DFT results

Task: estimate the RPBE ΔSCF on r²SCAN+rVV10 geometries result for a surface Ir atom (bonded to 9 Ir, and to C of the adsorbate; 0.1 Å above the adsorbate-free surface's top heavy atom; one of 4 alike) beside intact adsorbed hexafluorobutadiene on bare Ir(111) (coverage 0.98 per nm²) (remark: its lab check passed, but had no case like this).
Answer: Ir 4f7/2 core-electron binding energy (CEBE) from EF on a scale anchored to one measured line 60.56 eV and XPS chemical shift of Ir 4f7/2 from the substrate component -0.25 eV